Computed values

When rutile TiO2 with 1 Zn for Ti and 2 F for O in 8 formula units (lowest arrangement found, stress-free, space group C2/m, the ideal rutile cell's axes a ≤ b, single domain at 0 K and fixed strain) is calculated with LDA (remark: the same calculation in r2SCAN+rVV10 missed its lab check; undoped rutile TiO2 comes out much too soft), the b-axis large-signal dielectric constant κ for a ±1 MV/cm field swing is 82.3, the induced polarization ΔP along b at E = 1 MV/cm is 7.20 μC/cm² and the dielectric energy density at an applied field of 1 MV/cm in the b direction is 3.48 J/cm³.
We ran r²SCAN+rVV10 with PBEsol's Born charges and ε∞ on the perovskite polymorph of CaHfO₃ ((110)-oriented film under 0% biaxial strain, space group P1̄, pseudocubic axes with a ≤ b, single domain, 0 K, constant strain) (remark: not checked against measurements) and found that its effective out-of-plane k value over ±1 MV/cm is 31.3, its out-of-plane induced polarization at 1 MV/cm is 2.68 μC/cm² and its stored energy density at an out-of-plane field of 1 MV/cm is 1.33 J/cm³.
When the perovskite polymorph of BaZrO₃ (sp. gr. I4/mcm, zero-stress lattice held fixed, one domain at 0 K, pseudocubic a, b, c from shortest to longest) is calculated with LDA (remark: not checked against measurements), the ΔD/(ε0 ΔE) along a between E = ±1 MV/cm is 47.7, the induced polarization along the a axis at E = 1 MV/cm is 4.13 μC/cm² and the energy stored per unit volume at 1 MV/cm in the a direction is 2.06 J/cm³.
We ran LDA on perovskite CaTiO3 with 1 Zr for Ti in 8 formula units (stress-free, space group P1, pseudocubic axes a ≤ b ≤ c, single domain at 0 K and fixed strain) (remark: the same calculation in r2SCAN+rVV10 missed its lab check; the cell is polar, so this may be a frozen ferroelectric's response; r2SCAN+rVV10 overestimates undoped CaTiO3's permittivity) and found that its ΔD/(ε0 ΔE) along a between E = ±1 MV/cm is 147, its polarization change ΔP along a under 1 MV/cm applied in the dielectrically stiffer sense is 12.39 μC/cm², its capacitive energy density at an a-axis electric field of 1 MV/cm with the stiffer polarity is 5.15 J/cm³, its change in a-axis polarization from 0 to 1 MV/cm for the field polarity with the larger response is 13.46 μC/cm² and its stored energy density at 1 MV/cm along a (softer field polarity) is 5.12 J/cm³.
When the perovskite polymorph of SrTiO₃ ((111) film at +1% biaxial strain, space group Cc, pseudocubic axes a ≤ b ≤ c, single domain at 0 K and fixed strain) is calculated with LDA (remark: the same calculation in r2SCAN+rVV10 missed its lab check; functionals disagree on how polar it is; seems to include a switch that may be irreversible; the cell is polar, so this may be a frozen ferroelectric's response; omits the quantum motion that keeps real SrTiO3 non-polar), the effective out-of-plane k value over ±1 MV/cm is 297, the electric-field-induced polarisation at 1 MV/cm along the stiffer of the two film-normal directions is 21.96 μC/cm² and the energy density ∫E dP on charging to 1 MV/cm in the stiffer of the two out-of-plane directions is 5.38 J/cm³.
When Y/F co-doped SrTiO₃ perovskite (1 Y replacing Ti and 1 F replacing O per 8 f.u.) (lowest-energy configuration found, zero stress, space group P1, pseudocubic axes a ≤ b ≤ c, single-domain response at 0 K and constant strain) is calculated with PBEsol (remark: the same calculation in r2SCAN+rVV10 missed its lab check; the field probably drives it into or near another form; the cell is polar, so this may be a frozen ferroelectric's response; omits the quantum motion that keeps real SrTiO3 non-polar), the ΔD/(ε0 ΔE) along a between E = ±1 MV/cm is 199, the polarization change ΔP along a under 1 MV/cm applied in the dielectrically stiffer sense is 4.81 μC/cm², the capacitive energy density at an a-axis electric field of 1 MV/cm with the stiffer polarity is 2.25 J/cm³, the change in a-axis polarization from 0 to 1 MV/cm for the field polarity with the larger response is 30.28 μC/cm² and the stored energy density at 1 MV/cm along a (softer field polarity) is 14.51 J/cm³.
When TiO₂ (rutile) ((100) film at +1% biaxial strain, space group C2/m, the ideal rutile cell's axes, single domain at 0 K and fixed strain) is calculated with r²SCAN+rVV10 with PBEsol's Born charges and ε∞ (remark: this method missed its lab check; functionals disagree on whether it's polar; its symmetry isn't settled; undoped rutile TiO2 comes out much too soft), the effective out-of-plane k value over ±1 MV/cm is 241, the out-of-plane induced polarization at 1 MV/cm is 21.26 μC/cm² and the stored energy density at an out-of-plane field of 1 MV/cm is 8.95 J/cm³.
When anatase TiO₂ with 3 Ti replaced by Te in a supercell of 8 formula units (SQS, no configurational averaging, zero-stress cell, space group: P1, axes: ideal anatase, a ≤ b, single domain, strain-clamped, 0 K) is calculated with PBEsol (remark: the same calculation in r2SCAN+rVV10 missed its lab check; the anatase cell is partly reconstructed; the cell is polar, so this may be a frozen ferroelectric's response), the c-axis relative permittivity between −1 and +1 MV/cm is 47.9, the induced dipole moment per unit volume at 1 MV/cm along +c or −c, whichever is dielectrically stiffer is 4.12 μC/cm², the electrostatic energy density stored under a c-axis field of 1 MV/cm in the stiffer sense is 2.04 J/cm³, the ΔPc at 1 MV/cm (E ∥ c, softer sense) is 4.18 μC/cm² and the ESD at 1 MV/cm (along c, softer polarity) is 2.10 J/cm³.
When anatase TiO2 ((001) film strained 50% of the way to the lattice of LaNiO3, space group I41/amd, the ideal anatase cell's axes a ≤ b, single domain at 0 K and fixed strain) is calculated with r²SCAN+rVV10 with PBEsol's Born charges and ε∞ (remark: this method missed its lab check), the effective out-of-plane k value over ±1 MV/cm is 27.6, the out-of-plane induced polarization at 1 MV/cm is 2.36 μC/cm² and the stored energy density at an out-of-plane field of 1 MV/cm is 1.18 J/cm³.
When rutile TiO2 with 4 interstitial H and 1 Ti vacancy in 8 formula units (configuration: lowest energy found, geometry: stress-free, space group: P1, axes: ideal rutile with a ≤ b, single domain, 0 K, fixed strain) is calculated with LDA (remark: the same calculation in r2SCAN+rVV10 missed its lab check; undoped rutile TiO2 comes out much too soft), the b-axis large-signal dielectric constant κ for a ±1 MV/cm field swing is 84.2, the induced polarization along b at 1 MV/cm (stiffer sense) is 6.49 μC/cm², the stored energy density U under an electric field of 1 MV/cm in the less polarizable sense along b is 3.11 J/cm³, the b-axis polarization induced by a 1 MV/cm field of the softer polarity is 8.24 μC/cm² and the energy storage density at 1 MV/cm along b, in the softer direction is 4.23 J/cm³.
We ran PBEsol on TiO₂:Ge (rutile, 1 Ge_Ti in 8 f.u.) ((001) epilayer, in-plane biaxial strain 0%, space group C2/m, rutile prototype axes a ≤ b, monodomain, strain clamped, T = 0 K) (remark: the same calculation in r2SCAN+rVV10 missed its lab check; undoped rutile TiO2 comes out much too soft) and found that its effective out-of-plane k value over ±1 MV/cm is 171, its out-of-plane induced polarization at 1 MV/cm is 15.06 μC/cm² and its stored energy density at an out-of-plane field of 1 MV/cm is 6.91 J/cm³.
When TiO₂ (rutile) (single-domain (101) layer strained to match WO₂ in plane, P1 symmetry, axes labeled as in ideal rutile, cell shape and volume fixed, T = 0 K) is calculated with PBEsol (remark: the same calculation in r2SCAN+rVV10 missed its lab check; undoped rutile TiO2 comes out much too soft), the effective out-of-plane k value over ±1 MV/cm is 104, the electric-field-induced polarisation at 1 MV/cm along the stiffer of the two film-normal directions is 9.12 μC/cm² and the energy density ∫E dP on charging to 1 MV/cm in the stiffer of the two out-of-plane directions is 4.58 J/cm³.
When B1 MgO with 2 substitutional Be on the Mg sublattice per 16-formula-unit supercell (one quasi-random cell, (111) film at -1% biaxial strain, space group P1, pseudocubic axes a ≤ b ≤ c, single domain at 0 K and fixed strain) is calculated with PBEsol (remark: not checked against measurements; r2SCAN+rVV10 misses the rise in permittivity seen in real (Be,Mg)O films), the effective out-of-plane k value over ±1 MV/cm is 9.90, the electric-field-induced polarisation at 1 MV/cm along the stiffer of the two film-normal directions is 0.79 μC/cm² and the energy density ∫E dP on charging to 1 MV/cm in the stiffer of the two out-of-plane directions is 0.39 J/cm³.
We ran LDA on rutile TiO2 with 1 Al for Ti and 1 F for O in 8 formula units (lowest arrangement found, (001) film at +2% biaxial strain, space group Cm, the ideal rutile cell's axes a ≤ b, single domain at 0 K and fixed strain) (remark: the same calculation in r2SCAN+rVV10 missed its lab check; the cell is polar, so this may be a frozen ferroelectric's response; undoped rutile TiO2 comes out much too soft) and found that its effective out-of-plane k value over ±1 MV/cm is 134, its electric-field-induced polarisation at 1 MV/cm along the stiffer of the two film-normal directions is 11.28 μC/cm² and its energy density ∫E dP on charging to 1 MV/cm in the stiffer of the two out-of-plane directions is 5.20 J/cm³.
When TiO₂:Sb,N (rutile, 1 Sb_Ti + 1 N_O in 8 f.u.) (lowest-energy configuration found, relaxed at zero stress, space group Imm2, ideal rutile axes a ≤ b, single domain, clamped, 0 K) is calculated with r²SCAN+rVV10 with PBEsol's Born charges and ε∞ (remark: this method missed its lab check; functionals disagree on how polar it is; undoped rutile TiO2 comes out much too soft), the c-axis relative permittivity between −1 and +1 MV/cm is 149, the induced polarization along c at 1 MV/cm is 13.15 μC/cm² and the energy storage density at 1 MV/cm along c is 6.28 J/cm³.
We ran LDA on the perovskite polymorph of YScO₃ (fully relaxed Pnma, axes apc ≤ bpc ≤ cpc, single-domain response at 0 K and constant strain) (remark: not checked against measurements) and found that its c-axis relative permittivity between −1 and +1 MV/cm is 30.8, its induced polarization along c at 1 MV/cm is 2.64 μC/cm² and its energy storage density at 1 MV/cm along c is 1.32 J/cm³.
When the layered Ruddlesden-Popper perovskite Ca₃Hf₂O₇ ((001) film at +2% biaxial strain, space group Cmc21, the ideal Ruddlesden-Popper cell's axes a ≤ b, single domain at 0 K and fixed strain) is calculated with LDA (remark: not checked against measurements), the effective out-of-plane k value over ±1 MV/cm is 18.4, the out-of-plane induced polarization at 1 MV/cm is 1.54 μC/cm² and the stored energy density at an out-of-plane field of 1 MV/cm is 0.77 J/cm³.
When rutile TiO₂ with 2 Ti replaced by Al and 1 oxygen vacancy in a supercell of 8 formula units (epitaxial (100) film at -1% biaxial strain, lowest in energy of the configurations tested, P1, referred to ideal rutile axes, mechanically clamped monodomain at 0 K) is calculated with PBEsol (remark: the same calculation in r2SCAN+rVV10 missed its lab check; undoped rutile TiO2 comes out much too soft), the effective out-of-plane k value over ±1 MV/cm is 29.9, the electric-field-induced polarisation at 1 MV/cm along the stiffer of the two film-normal directions is 2.49 μC/cm² and the energy density ∫E dP on charging to 1 MV/cm in the stiffer of the two out-of-plane directions is 1.23 J/cm³.
We ran PBEsol on anatase-type TiO₂ containing 1 oxygen vacancy and 2 Ti-site Nd for every 8 formula units (energetically most favorable arrangement found, stress-free cell (P1), referred to ideal anatase axes with a ≤ b, mechanically clamped single-domain response at 0 K) (remark: the same calculation in r2SCAN+rVV10 missed its lab check; the anatase cell is probably only metastable; the anatase cell is partly reconstructed) and found that its ΔD/(ε0 ΔE) along a between E = ±1 MV/cm is 25.0, its polarization change ΔP along a under 1 MV/cm applied in the dielectrically stiffer sense is 2.09 μC/cm², its capacitive energy density at an a-axis electric field of 1 MV/cm with the stiffer polarity is 1.04 J/cm³, its change in a-axis polarization from 0 to 1 MV/cm for the field polarity with the larger response is 2.16 μC/cm² and its stored energy density at 1 MV/cm along a (softer field polarity) is 1.08 J/cm³.
When the perovskite polymorph of CaZrO₃ ((001)-oriented film under -1% biaxial strain, space group P21/m, pseudocubic axes with a ≤ b, single domain, 0 K, constant strain) is calculated with LDA (remark: not checked against measurements), the effective out-of-plane k value over ±1 MV/cm is 29.3, the out-of-plane induced polarization at 1 MV/cm is 2.50 μC/cm² and the stored energy density at an out-of-plane field of 1 MV/cm is 1.25 J/cm³.
We ran LDA on the perovskite polymorph of LaScO₃ ((001)-oriented film under -3% biaxial strain, space group P21/m, pseudocubic axes with a ≤ b, single domain, 0 K, constant strain) (remark: not checked against measurements) and found that its effective out-of-plane k value over ±1 MV/cm is 34.8, its out-of-plane induced polarization at 1 MV/cm is 2.99 μC/cm² and its stored energy density at an out-of-plane field of 1 MV/cm is 1.51 J/cm³.
When perovskite (SrTiO₃)_8 containing 2 substitutional Sn at Ti positions (one quasi-random cell, stress-free, space group Cmc21, pseudocubic axes a ≤ b ≤ c, single domain at 0 K and fixed strain) is calculated with LDA (remark: the same calculation in r2SCAN+rVV10 missed its lab check; the cell is polar, so this may be a frozen ferroelectric's response; omits the quantum motion that keeps real SrTiO3 non-polar), the c-axis relative permittivity between −1 and +1 MV/cm is 111, the induced polarization along c at 1 MV/cm is 9.73 μC/cm² and the energy storage density at 1 MV/cm along c is 3.79 J/cm³.
When vanadium- and nitrogen-doped TiO₂ anatase (1 V in place of titanium and 1 N in place of oxygen in 8 formula units) (most stable configuration found, fully relaxed cell, monoclinic Cm, parent anatase axes with a ≤ b, monodomain, constant strain, T = 0 K) is calculated with PBEsol (remark: the same calculation in r2SCAN+rVV10 missed its lab check), the b-axis large-signal dielectric constant κ for a ±1 MV/cm field swing is 59.3, the induced polarization along b at 1 MV/cm (stiffer sense) is 5.06 μC/cm², the stored energy density U under an electric field of 1 MV/cm in the less polarizable sense along b is 2.47 J/cm³, the b-axis polarization induced by a 1 MV/cm field of the softer polarity is 5.27 μC/cm² and the energy storage density at 1 MV/cm along b, in the softer direction is 2.61 J/cm³.
When rutile TiO2 ((101) film clamped to the lattice of RhO2, space group P21/c, the ideal rutile cell's axes, single domain at 0 K and fixed strain) is calculated with LDA (remark: the same calculation in r2SCAN+rVV10 missed its lab check; undoped rutile TiO2 comes out much too soft), the effective out-of-plane k value over ±1 MV/cm is 217, the out-of-plane induced polarization at 1 MV/cm is 19.16 μC/cm² and the stored energy density at an out-of-plane field of 1 MV/cm is 8.86 J/cm³.